Calculated properties

Formula, Case, Method, Remark, Initial-state O 1s binding-energy shift (relative to its element's mean in the defect-free film) [eV], Initial-state O 1s binding-energy shift (relative to the same atom without the defect) [eV]
low-density non-crystalline InGaZnO₄ (mass density 5.53 g/cm³), "O atom (bonded to 1 In, 1 Ga and 2 Zn; 3.05 Å from the defect) at interstitial H (charge +1; as a hydroxyl; nearest metals Ga at 2.5 Å, In at 2.7 Å, In at 2.7 Å, In at 2.8 Å and Zn at 3.1 Å)", r2SCAN, "not checked against measurements; a learned potential made the glass; without the cell's charged background, about 0.2 eV higher per unit of positive charge; with the core hole its sign may differ", 0.61, 0.12